First-principles data

MgZnO₂(Pmc21):Nb_Mg 12.5%, 2.6×10²¹ cm⁻³ (atomically ordered alloy, neutral dopants on a regular lattice, r2SCAN cell of the dopant-free crystal, SOC off) was studied in LAK on r²SCAN geometries (remark: not checked against measurements), where its average position of the lowest majority-spin Nb d state in the conduction band above E_VBM equals 3.23 eV, its onset of the lowest majority-spin Nb d-derived states in the conduction band above the VBM equals 3.20 eV, its top of the lowest majority-spin Nb d level in the conduction band above the valence band edge equals 3.34 eV, its fractional occupation of the lowest-energy majority-spin Nb d level in the CB equals 100 % and its fraction on Nb of the lowest Nb d level in the majority-spin conduction band equals 79 %.